Calculated properties

With HISS, we obtain for the (110) face of monoclinic AuO [P2₁/c] (7.8 Å thin film) a computed smallest direct gap of 1.169 eV.
With LDA, we obtain for a cesium atom occupying a rubidium lattice site (site 1 of 2) in hexagonal Mo₃Rb₂As₃ [P6̄m2] (1 in every 8 substituted) an average DOS within approximately ±0.4 eV of the Fermi level of 0.555 states/eV per atom.
Calculations on a neutral gallium self-interstitial in tetragonal GaIn₄Hf₂ [P4/mbm] (calculated in a cell of 28 atoms) with r²SCAN-L yield an average DOS within approximately ±0.4 eV of the Fermi level of 0.411 states/eV per atom.
Calculations on the (110) face of tetragonal Cu₄RuY₅ [P4/mmm] (7.2 Å thin film) with MACE-MPA-0 (machine-learned potential) yield a specific surface energy of 1.03 J/m^2.
Calculations on a chlorine atom occupying a selenium lattice site in orthorhombic W₃TaS₆Se₂ [Pmm2] (1 in every 4 substituted) with LDA (remark: doubtful: it includes the strain energy of another functional's geometry) yield an energy of substitution of -1.14 eV.
Calculations on Al2AsSb [Pm] with HSE06 yield a computed largest E_g near the Fermi energy of 1.311 eV and a computed gap between the highest occupied and lowest unoccupied levels of 1.311 eV.
Calculations on the (110) face of half-Heusler lithium zinc arsenide (4.2 Å thin film) with r²SCAN yield a conduction band minimum below the vacuum level of 2.45 eV.
With r²SCAN, we obtain for tetragonal Ga₂V₆C [I4/mmm] a computed energy gap of 0.00 eV.
Calculations on a rubidium atom occupying a thallium lattice site (8-fold site) in tetragonal CoTl₃Cl₅ [I4/mcm] (1 in every 12 substituted) with LDA yield a computed gap between the highest occupied and lowest unoccupied levels of 0.255 eV.
With HSE06, we obtain for a neutral Zn-on-Se antisite (next to 4 Zn) in Hg2Zn2Se3Te [P-4m2] (32-atom cell) a computed gap between the highest occupied and lowest unoccupied levels of 0.000 eV.
With HSE06, we obtain for hexagonal scandium monosulfide [P6₃/mmc] an average DOS within approximately ±0.2 eV of the Fermi level of 0.410 states/eV per atom and a mean magnitude of the group velocity on the Fermi surface of 5.554 10⁵ m/s.
With N12, we obtain for Pt3Ir2Al [Cmmm] a V/N of 14.5 Å3/atom.
Calculations on a rhenium atom occupying a molybdenum lattice site in cubic MoWTaTi [F4̄3m] (1 in every 8 substituted) with r²SCAN+rVV10 yield an average DOS within approximately ±0.4 eV of the Fermi level of 1.091 states/eV per atom.
With PBEsol, we obtain for the (100) face of tetragonal CoLaBN [P4/nmm] (12.9 Å thin film) a workfunction of 3.09 eV.
With r²SCAN, we obtain for the (112̄0) face of trigonal BiSnCuCo [P3m1] (8.1 Å thin film) a mean nearest-neighbour distance of 2.533 Å, a film thickness t from the outermost nuclear positions of 6.444 Å and a shortest interatomic distance of 2.487 Å.
With HSE12s, we obtain for a phosphorus atom occupying a tellurium lattice site (site 2 of 2) in monoclinic SnY₃Te₂ [C2/c] (1 in every 12 substituted) an average DOS within approximately ±0.4 eV of the Fermi level of 0.255 states/eV per atom.